PBEsol (partly with r2SCAN force constants) + T-matrix and Boltzmann transport run on β-Ga2O3 (C2/m), Na on Ga's site, octahedral Ga site, charge -2, no free-carrier scattering, 1e20 defects/cm³, averaged over directions (remark: the same calculation in r2SCAN missed its lab check on dopants that give free carriers; the defect's scattering is probably a little low) finished: thermal conductivity (lattice part, 200 K) = 23.3 W/(m·K), thermal conductivity (lattice part, 400 K) = 11.1 W/(m·K), thermal conductivity (lattice part, 600 K) = 7.40 W/(m·K)
PBEsol (partly with r2SCAN force constants) + T-matrix and Boltzmann transport run on zinc-blende BP (F-43m), interstitial N, charge +1, no free-carrier scattering, 1e20 defects/cm³ (remark: the same calculation in r2SCAN missed its lab check on dopants that give free carriers; from a small supercell, whose images affect the defect strongly) finished: thermal conductivity (lattice part, 200 K) = 283 W/(m·K), thermal conductivity (lattice part, 400 K) = 132 W/(m·K), thermal conductivity (lattice part, 600 K) = 93.0 W/(m·K)